First-principles data

Si₀.₅Ge₀.₅(100)-(2×1) surface, each dimer atom capped by one Cl, etch step (*Si)SiCl3 + Cl(g) → *Si• + SiCl4(g) (Cl• breaking the last Si-Si back bond; once the site has reacted with 2 Cl2), cell area 1.22 nm²
functional: transition-state theory on r²SCAN+rVV10
remark: this method missed its lab check on barriers; includes the strain of a crowded layer; one random arrangement of the alloy; semilocal DFT tends to lower or remove radicals' barriers
lg(k/s⁻¹) at 25 °C, reactant already adsorbed: 4.5
lg(k/s⁻¹) at 250 °C, reactant already adsorbed: 7.9
lg(k/s⁻¹) at 600 °C, reactant already adsorbed: 9.6

hydroxylated (101) surface of α-cristobalite SiO₂, 4.9 OH nm⁻², all single silanols, reaction B-O-H* + Hf(NMe2)4 → B-O-Hf(NMe2)3* + HNMe2 (next cycle's ligand exchange; following O-H* + BCl3 → O-BCl2* + HCl and then O-BCl2* + H2O → O-BCl(OH)* + HCl and then O-BCl(OH)* + H2O → O-B(OH)2* + HCl; the grafted B is bonded to one O of the surface), surface supercell of 1.63 nm²
functional: transition-state theory on HSE06-D3(BJ)//r²SCAN+rVV10
remark: r2SCAN+rVV10 missed its lab check on barriers; a lower path may exist; the products lie above the transition state
common logarithm of the rate constant in s⁻¹ for the adsorbed reactant to cross the barrier at 100 °C: 6.1
common logarithm of the rate constant in s⁻¹ for the adsorbed reactant to cross the barrier at 200 °C: 7.5
common logarithm of the rate constant in s⁻¹ for the adsorbed reactant to cross the barrier at 300 °C: 8.3
common logarithm of the rate constant in s⁻¹ for the adsorbed reactant to cross the barrier at 400 °C: 9.0

hydrogen-passivated (2×1) reconstruction of the silicon (001) surface, outside the reaction site, reaction P(SiH3)3(g) → P(SiH3)2* + SiH3* (dissociative adsorption) at the two atoms of one dimer (bare Si and bare Si), surface supercell of 2.36 nm²
functional: transition-state theory on HSE06-D3(BJ)//r²SCAN+rVV10
remark: r2SCAN+rVV10 missed its lab check on barriers
common logarithm of the rate constant in s⁻¹ for the adsorbed reactant to cross the barrier at 400 °C: 10.5
common logarithm of the rate constant in s⁻¹ for the adsorbed reactant to cross the barrier at 600 °C: 11.0
common logarithm of the rate constant in s⁻¹ for the adsorbed reactant to cross the barrier at 800 °C: 11.4
common logarithm of the rate constant in s⁻¹ for the adsorbed reactant to cross the barrier at 1000 °C: 11.6

hydrogen-passivated (2×1) reconstruction of the silicon (001) surface, outside the reaction site, reaction SiH2Cl2(g) → SiH2Cl* + Cl* (dissociative adsorption; SiH2Cl goes to the P atom and Cl to the Si atom) at the two atoms of one dimer (bare Si and bare P), surface supercell of 2.36 nm²
functional: transition-state theory on HSE06-D3(BJ)//r²SCAN+rVV10
remark: r2SCAN+rVV10 missed its lab check on barriers; a barrierless path may exist; its electronic state is in doubt
common logarithm of the rate constant in s⁻¹ for the adsorbed reactant to cross the barrier at 800 °C: 7.6
common logarithm of the rate constant in s⁻¹ for the adsorbed reactant to cross the barrier at 1000 °C: 8.3